## h-BN (P63/mmc), vacancy of B, at the measured lattice, charge 0, spin 1/2, about C2v symmetry, nucleus: B with 3 N at 1.44 to 1.45 Å, 3.72 Å from the atom with the most spin, mean of 2 alike
HSE06 results
remark: may be spin-contaminated; in a test radical the isotropic part was over 25% off the all-electron value
isotropic ¹¹B hyperfine coupling a: 8.67 MHz
axial ¹¹B hyperfine coupling b (A∥ = a + 2b): 1.38 MHz